First-principles data

When the band of the bend of CH bonded to two C and Ir (the 4th highest in wavenumber of 8 such; one mode per cell) at the reacting site after the step O-H* + Ir(EtCp)(cod) → O-Ir(cod)* + EtCpH (cod = 1,5-cyclooctadiene) on α-cristobalite SiO2(101) with 4.9 single silanols per nm² (1.6 nm² cell) is calculated with DFT (PBEsol) (remark: such values missed their lab check in r2SCAN+rVV10; another conformer than in r2SCAN+rVV10; the product may have lower forms), the harmonic wavenumber is 990 cm-1.
When the band of the umbrella of CH3 bonded to N (one mode per cell) at the reacting site after the step NMe2* → MeN=CH2* + H* (earlier: NMe2 is adsorbed alone) on bare molybdenum (110) substrate (1.1 nm² cell) is calculated with r2SCAN+rVV10 (remark: such values missed their lab check in r2SCAN+rVV10; the product may have lower forms), the harmonic wavenumber is 1417 cm-1.